| formula | method | formation energy [eV/atom] |
|---|---|---|
| L21-TiNi2Al | DFT-LDA | -0.67 |